First-principles data

With PBE+D3(BJ), we obtain for ordered GaSe0.25S0.75 (space group P3m1, trigonal) (under biaxial strain of +0.8% in the (0001) plane) a harmonic mean of the directional hole effective masses of 0.329 m_e, an E_strained − E_unstrained of 0.937 meV/atom and a mean biaxial stress (tension positive) of 0.980 GPa. Calculations on LaO3Y (space group P3m1, trigonal) (uniaxial strain ε = +2% along [0001]) with DFT-PBEsol (remark: doubtful) yield a harmonic mean of the directional hole effective masses of 1.711 m_e. Calculations on CaCH2O3Cl (space group C2/m) (-1.5% biaxial strain in the (001) plane) with DFT-PBEsol (remark: doubtful) yield a harmonic mean of the directional hole effective masses of 2.560 m_e. Calculations on AlCu2InO4 (space group P2/m) (on the lattice of ScCu2InO4) with LAK (remark: doubtful) yield a harmonic mean of the directional hole effective masses of 1.579 m_e. With DFT-PBEsol, we obtain for CdIn4MgO8 (space group F-43m, cubic) (uniaxial strain ε = -2% along [110]) (remark: doubtful) a harmonic mean of the directional hole effective masses of 3.175 m_e. Calculations on BaZrO3 (space group I4/mcm) (-0.5% uniaxial strain along [001]) with DFT-r2SCAN (remark: doubtful) yield a harmonic mean of the directional hole effective masses of 1.356 m_e. With mBJ, we obtain for In8S3Se3Te2 (space group Cm, monoclinic) a harmonic mean of the directional hole effective masses of 0.390 m_e. With r²SCAN+rVV10, we obtain for demicheleite-(I) (BiIS) (uniaxial strain ε = -3% along [100]) a harmonic mean of the directional hole effective masses of 1.428 m_e, an E_strained − E_unstrained of 3.012 meV/atom and a uniaxial stress σ (positive in tension) of -1.011 GPa. Calculations on Cl2CuNa (space group P4/mmm, tetragonal) with r²SCAN+D3(BJ) yield a harmonic mean of the directional hole effective masses of 1.052 m_e. Calculations on ordered Sn0.5Si0.5O2 (space group C2221, orthorhombic) with PBE+D3(BJ) (remark: doubtful) yield a harmonic mean of the directional hole effective masses of 3.810 m_e. With RPBE, we obtain for CrO4Sr (space group I41/amd, tetragonal) (remark: doubtful) a harmonic mean of the directional hole effective masses of 5.958 m_e. With PBE+D3, we obtain for ordered Ge1.5Si1.5N4 (space group Pm, monoclinic) a harmonic mean of the directional hole effective masses of 1.273 m_e. With PW91, we obtain for Ba2O6TiZr (space group P4/mmm, tetragonal) (at a pressure of 4 GPa) (remark: doubtful) a harmonic mean of the directional hole effective masses of 1.202 m_e. Calculations on periclase (MgO) (+3% [111] uniaxial strain, lateral dimensions fixed) with DFT-r2SCAN yield a harmonic mean of the directional hole effective masses of 0.887 m_e. Calculations on NbReSe8W2 (space group Pmm2, orthorhombic) with GFN1-xTB (tight binding) (remark: doubtful: it relaxed to a cell whose proportions differ from the given one's by over 8%) yield a harmonic mean of the directional hole effective masses of 0.589 m_e, a G_H of 31.83 GPa and a modulus of elasticity (Hill average) of 79.32 GPa. With DFT (LDA), we obtain for MnPS3 (space group C2/m) (-1.5% uniaxial strain along [010]) (remark: doubtful) a harmonic mean of the directional hole effective masses of 1.027 m_e. With RPBE+D3, we obtain for ordered Ge0.5Si0.5O2 (space group P21, monoclinic) (uniaxial strain ε = +1.6% along [001]) (remark: doubtful) a harmonic mean of the directional hole effective masses of 2.721 m_e. Calculations on MnCd2S3 (space group I-4m2) with DFT-PBE (remark: doubtful) yield a harmonic mean of the directional hole effective masses of 1.615 m_e. Calculations on ordered MoSe1.5Te0.5 (space group Pmm2, orthorhombic) (under biaxial strain of -1.5% in the (010) plane) with PBE+D3(BJ) yield a harmonic mean of the directional hole effective masses of 0.670 m_e, an E_strained − E_unstrained of 6.263 meV/atom and a mean biaxial stress (tension positive) of -3.160 GPa. Calculations on Mg2O3Zn (space group P-3m1, trigonal) (under biaxial strain of +1.2% in the (0001) plane) with DFT-r2SCAN yield a harmonic mean of the directional hole effective masses of 1.121 m_e, an E_strained − E_unstrained of 3.001 meV/atom and a mean biaxial stress (tension positive) of 4.526 GPa. Calculations on AlO6Sc3 (space group R32, rhombohedral) with DFT-PBEsol (remark: doubtful) yield a harmonic mean of the directional hole effective masses of 1.264 m_e. With DFT (LDA), we obtain for CaS4Zn3 (space group P3m1, trigonal) a harmonic mean of the directional hole effective masses of 0.613 m_e. With DFT-PBEsol, we obtain for Al2LaO6Y (space group R32, rhombohedral) (under biaxial strain of -1% in the (10-10) plane) (remark: doubtful: the cells may differ in a second way, such as a distortion that only some of them made, so their differences needn't come from the stated change) a harmonic mean of the directional hole effective masses of 0.989 m_e and an E_strained − E_unstrained of 1.875 meV/atom. Calculations on CSn (space group P63mc, hexagonal) (uniaxial strain ε = -3% along [1-100]) with DFT-PBEsol yield a harmonic mean of the directional hole effective masses of 0.215 m_e, an E_strained − E_unstrained of 10.85 meV/atom and a uniaxial stress σ (positive in tension) of -7.061 GPa. Calculations on Ga3AlO6 (space group R3) with DFT-PBEsol yield a harmonic mean of the directional hole effective masses of 1.454 m_e. Calculations on CdO2Pb (space group P4mm, tetragonal) (at a pressure of 4.5 GPa) with DFT-PBE yield a harmonic mean of the directional hole effective masses of 0.378 m_e. Calculations on YTaO4 (space group P-4m2) with DFT-r2SCAN yield a harmonic mean of the directional hole effective masses of 1.373 m_e. Calculations on Ga2Mg4O7 (space group P63/mmc, hexagonal) with DFT-PBEsol yield a harmonic mean of the directional hole effective masses of 2.591 m_e. With revPBE, we obtain for 3C-SiC (space group F-43m) (+1.5% biaxial strain in the (001) plane) a harmonic mean of the directional hole effective masses of 0.500 m_e, an E_strained − E_unstrained of 5.629 meV/atom and a mean biaxial stress (tension positive) of 6.031 GPa. As measured, unstrained SiC (3C, F-43m) has a hole mass of 0.45 m_e. Calculations on ordered Sn0.5Ge0.5Se2 (space group I-4, tetragonal) ((001) plane strained biaxially by +1.5%, remaining dimensions unchanged) with MS2 yield a harmonic mean of the directional hole effective masses of 0.559 m_e, an E_strained − E_unstrained of 0.902 meV/atom and a mean biaxial stress (tension positive) of 0.412 GPa. Calculations on Li2TaNbO6 (space group R3) (+1.2% uniaxial strain along [0001]) with DFT (LDA) yield a harmonic mean of the directional hole effective masses of 2.551 m_e, an E_strained − E_unstrained of 1.014 meV/atom and a uniaxial stress σ (positive in tension) of 2.662 GPa. With DFT-PBEsol, we obtain for CdZnHf4O10 (space group Amm2) (remark: doubtful) a harmonic mean of the directional hole effective masses of 2.371 m_e.